According to r2SCAN, an In atom (bonded to 6 O; 2.60 Å from the defect) at an O vacancy holding two H (charge +2; as one H on metal and a hydroxyl; the missing O was bonded to 2 In and 2 Zn; nearest metals In at 1.9 Å, Zn at 2.1 Å, Zn at 2.2 Å, In at 2.6 Å and Zn at 3.7 Å) in a-In–Ga–Zn–O with cation ratio In:Ga:Zn = 5:1:3 (remark: such values missed their lab check, which had only other elements; a learned potential made the glass; the sign means little, as η is near 1) has a ¹¹⁵In nuclear quadrupole coupling constant (C_Q) of 113 MHz and an asymmetry ηQ of the quadrupole coupling tensor of 0.99.

At the LAK on r²SCAN geometries level, an In atom (bonded to 5 O; 3.63 Å from the defect) at an O vacancy (charge +2; the missing O was bonded to 4 In; nearest metals In at 2.2 Å, In at 2.3 Å, In at 2.4 Å, In at 2.8 Å and Zn at 3.2 Å) in amorphous ternary oxide containing indium and zinc in a mole ratio of 1 to 1 (remark: such values missed their lab check, which had only other elements; a learned potential made the glass) shows a ¹¹⁵In nuclear quadrupole coupling constant (C_Q) of 313 MHz.

According to HSE06 on r²SCAN geometries, an In atom (bonded to 6 O; 3.74 Å from the defect) at an O vacancy with one H 3.6 Å away (charge -1; as H on metal; the missing O was bonded to 3 In; the metals nearest to the vacant site are Ga at 1.7 Å, In at 1.7 Å, In at 2.3 Å, In at 3.1 Å and In at 3.1 Å) in a-In–Ga–Zn–O with cation ratio In:Ga:Zn = 3:1:1 (remark: such values missed their lab check, which had only other elements; a learned potential made the glass; it may ionize in a larger cell; metals trap two of the electrons, and in HSE06 such forms are almost never as stable as charge +1) has a ¹¹⁵In nuclear quadrupole coupling constant (C_Q) of -225 MHz.

According to LAK on r²SCAN geometries, an In atom (bonded to 6 O at 2.07 to 2.34 Å) in amorphous ternary oxide containing indium and zinc in a mole ratio of 2 to 1 (defect-free, quenched sample 6) (remark: such values missed their lab check, which had only other elements; a learned potential made the glass) has a ¹¹⁵In nuclear quadrupole coupling constant (C_Q) of -241 MHz.

At the HSE06 on r²SCAN geometries level, an In atom (with a share of the trapped electrons; neighbours O at 2.17, 2.19, 2.25, 2.43 and 2.57 Å; nearest metal Zn at 2.69 Å; 1.89 Å from the defect) at an O vacancy (charge 0; the missing O was bonded to 2 In and 2 Zn; nearest metals Zn at 1.6 Å, In at 1.9 Å, In at 2.4 Å, Zn at 2.6 Å and Ga at 3.3 Å) in a-In–Ga–Zn–O with cation ratio In:Ga:Zn = 1:1:2 (remark: such values missed their lab check, which had only other elements; a learned potential made the glass) shows a ¹¹⁵In nuclear quadrupole coupling constant (C_Q) of -141 MHz and an asymmetry ηQ of the quadrupole coupling tensor of 0.83.

According to r2SCAN, an In atom (bonded to 6 O; 2.72 Å from the defect) at interstitial H (charge -1; as a hydroxyl; nearest metals Zn at 2.5 Å, In at 2.6 Å, In at 2.7 Å, In at 2.7 Å and In at 2.7 Å) in amorphous InGaZnO4 quenched at 3 K/ps (remark: such values missed their lab check, which had only other elements; a learned potential made the glass; metals trap two of the electrons, and in HSE06 such forms are almost never as stable as charge +1; includes a lasting rearrangement of the glass) has a ¹¹⁵In nuclear quadrupole coupling constant (C_Q) of -137 MHz and an asymmetry ηQ of the quadrupole coupling tensor of 0.44.

According to HSE06 on r²SCAN geometries, an In atom (bonded to 5 O; 2.51 Å from the defect) at an O vacancy (charge +2; the missing O was bonded to 3 In; nearest metals In at 2.3 Å, In at 2.5 Å, In at 3.0 Å, In at 3.6 Å and In at 3.7 Å) in amorphous ternary oxide containing indium and zinc in a mole ratio of 5 to 1 (remark: such values missed their lab check, which had only other elements; a learned potential made the glass; includes a lasting rearrangement of the glass) has a ¹¹⁵In nuclear quadrupole coupling constant (C_Q) of 321 MHz.

At the HSE06 on r²SCAN geometries level, an In atom (bonded to 6 O; 3.95 Å from the defect) at an O vacancy holding two H (charge 0; as two H on metals; the missing O was bonded to 2 In and 1 Ga; nearest metals In at 1.8 Å, In at 2.1 Å, Ga at 2.9 Å, In at 3.2 Å and In at 3.5 Å) in a-In–Ga–Zn–O with cation ratio In:Ga:Zn = 10:1:1 (remark: such values missed their lab check, which had only other elements; a learned potential made the glass) shows a ¹¹⁵In nuclear quadrupole coupling constant (C_Q) of -177 MHz.

According to HSE06 on r²SCAN geometries, an In atom (bonded to 5 O; 3.94 Å from the defect) at an O vacancy holding one H (charge +1; as H on metal; the missing O was bonded to 2 In and 1 Ga; nearest metals In at 1.9 Å, Ga at 2.0 Å, In at 2.5 Å, In at 3.4 Å and In at 3.4 Å) in amorphous ternary oxide containing indium and gallium in a mole ratio of 2 to 1 (remark: such values missed their lab check, which had only other elements; a learned potential made the glass) has a ¹¹⁵In nuclear quadrupole coupling constant (C_Q) of 127 MHz.

According to HSE06 on r²SCAN geometries, an In atom (with a share of the trapped electrons; neighbours O at 2.09, 2.18, 2.19 and 2.43 Å; nearest metal Zn at 2.64 Å; 1.78 Å from the defect) at an O vacancy with one H 3.6 Å away (charge -1; as H on metal; the missing O was bonded to 2 In, 1 Ga and 1 Zn; the metals nearest to the vacant site are Zn at 1.8 Å, In at 1.8 Å, Zn at 2.5 Å, In at 2.7 Å and In at 3.5 Å) in amorphous In-Ga-Zn oxide (In:Ga:Zn = 4:1:1) (remark: such values missed their lab check, which had only other elements; a learned potential made the glass; it may ionize in a larger cell; metals trap two of the electrons, and in HSE06 such forms are almost never as stable as charge +1) has a ¹¹⁵In nuclear quadrupole coupling constant (C_Q) of -274 MHz and an asymmetry ηQ of the quadrupole coupling tensor of 0.72.

According to HSE06 on r²SCAN geometries, an In atom (bonded to 5 O; to 4 O without the defect; 3.90 Å from the defect) at an O vacancy holding one H (charge -1; as H on metal; the missing O was bonded to 2 In and 2 Ga; nearest metals Ga at 1.8 Å, In at 2.3 Å, In at 2.6 Å, Ga at 3.4 Å and Ga at 3.5 Å) in amorphous In-Ga oxide (In:Ga = 3:1) (remark: such values missed their lab check, which had only other elements; a learned potential made the glass; the structure isn't a minimum in HSE06; it may ionize in a larger cell; metals trap two of the electrons, and in HSE06 such forms are almost never as stable as charge +1; includes a lasting rearrangement of the glass) has a ¹¹⁵In nuclear quadrupole coupling constant (C_Q) of -159 MHz.

According to LAK on r²SCAN geometries, an In atom (bonded to 5 O; 2.80 Å from the defect) at interstitial H (charge -1; as H on metal; nearest metals In at 1.7 Å, Ga at 2.7 Å, In at 2.8 Å, Ga at 2.8 Å and Ga at 3.4 Å) in amorphous ternary oxide containing indium and gallium in a mole ratio of 1 to 1 (remark: such values missed their lab check, which had only other elements; a learned potential made the glass; usually not the lowest form at this charge) has a ¹¹⁵In nuclear quadrupole coupling constant (C_Q) of 158 MHz.

At the r2SCAN level, an In atom (bonded to 5 O; 3.44 Å from the defect) at interstitial H (charge +1; as a hydroxyl; nearest metals Zn at 2.4 Å, Ga at 2.6 Å, Zn at 2.6 Å, Zn at 2.7 Å and In at 2.8 Å) in a-In–Ga–Zn–O with cation ratio In:Ga:Zn = 5:1:6 (remark: such values missed their lab check, which had only other elements; a learned potential made the glass) shows a ¹¹⁵In nuclear quadrupole coupling constant (C_Q) of 135 MHz and an asymmetry ηQ of the quadrupole coupling tensor of 0.51.

According to LAK on r²SCAN geometries, an In atom (bonded to 4 O; to 5 O without the defect; 3.16 Å from the defect) at interstitial H (charge -1; as H on metal; nearest metals In at 1.9 Å, In at 2.7 Å, In at 2.9 Å, In at 3.1 Å and In at 3.2 Å) in amorphous In2O3 (remark: such values missed their lab check, which had only other elements; a learned potential made the glass; usually not the lowest form at this charge) has a ¹¹⁵In nuclear quadrupole coupling constant (C_Q) of -324 MHz.

At the HSE06 on r²SCAN geometries level, an In atom (with a share of the trapped electrons; neighbours O at 2.27, 2.29, 2.31 and 2.42 Å; nearest metal Ga at 2.85 Å; 1.67 Å from the defect) at an O vacancy holding one H (charge -1; as H on metal; the missing O was bonded to 1 In, 1 Ga and 1 Zn; nearest metals In at 1.7 Å, Ga at 1.8 Å, Ga at 2.7 Å, Ga at 3.1 Å and In at 3.7 Å) in amorphous In-Ga-Zn oxide (In:Ga:Zn = 3:2:1) (remark: such values missed their lab check, which had only other elements; a learned potential made the glass; metals trap two of the electrons, and in HSE06 such forms are almost never as stable as charge +1; includes a lasting rearrangement of the glass) shows a ¹¹⁵In nuclear quadrupole coupling constant (C_Q) of -256 MHz and an asymmetry ηQ of the quadrupole coupling tensor of 0.22.

According to HSE06 on r²SCAN geometries, an In atom (bonded to 5 O; to 6 O without the defect; 3.78 Å from the defect) at interstitial H (charge -1; as a hydroxyl; nearest metals Zn at 2.3 Å, Zn at 2.3 Å, Zn at 2.6 Å, In at 2.6 Å and In at 2.6 Å) in amorphous In-Zn oxide (In:Zn = 1:5) (remark: such values missed their lab check, which had only other elements; a learned potential made the glass; metals trap two of the electrons, and in HSE06 such forms are almost never as stable as charge +1) has a ¹¹⁵In nuclear quadrupole coupling constant (C_Q) of 265 MHz.